Computed values

Task: estimate the GGA-PBEsol result for Y₃In₂Al₃N₈ (Cm) (-1.6% (001) biaxial strain).
Answer: longest distance from N to its first shell of neighbours 2.431 Å and strain normal to the (001) plane 1.299 %

Task: estimate the GGA-PBEsol result for TaNO (C2/m) (uniaxial strain ∥ [001]: -1.6%).
Answer: longest distance from N to its first shell of neighbours 2.186 Å and mean transverse strain 0.516 %